First-principles data

## In-Ga-Zn oxide (amorphous, 3:1:1 metal atomic ratio), O vacancy holding one H (charge 0; as H on metal; the missing O was bonded to 2 In, 1 Ga and 1 Zn; nearest metals In at 2.0 Å, In at 2.1 Å, In at 2.5 Å, Zn at 2.6 Å and Ga at 3.2 Å)
HSE06 on r2SCAN geometries results
remark: not checked against measurements; a learned potential made the glass; this form is never the stable one in HSE06
rms width of the whole ESR spectrum from In, Ga and H hyperfine coupling: 295.2 mT
residual In, Ga and H hyperfine-induced ESR width without the dominant nucleus (SD of the full spectrum about its centre): 144.4 mT
spin PR (fraction of the ~170-atom supercell): 0.047

## non-crystalline In-Zn oxide of metal composition In:Zn = 1:1, interstitial H (charge 0; as H on metal; nearest metals Zn at 1.7 Å, Zn at 1.8 Å, In at 3.0 Å, In at 3.1 Å and Zn at 3.2 Å)
DFT (r2SCAN) results
remark: not checked against measurements; a learned potential made the glass; the structure isn't a minimum in HSE06; this form is never the stable one in HSE06
rms width of the whole ESR spectrum from In, Ga and H hyperfine coupling: 14.9 mT
residual In, Ga and H hyperfine-induced ESR width without the dominant nucleus (SD of the full spectrum about its centre): 8.4 mT
spin PR (fraction of the ~160-atom supercell): 0.051